Computed values

With GGA-PBEsol, we obtain for TiCs4Se4 (space group P-43m, No. 215) a B_0 of 13 GPa.